First-principles data

HSE06 with 12% exact exchange run on Fe2O5P (#15), share: 12 finished: band gap by HSE06 with 12% exact exchange = 0.08 eV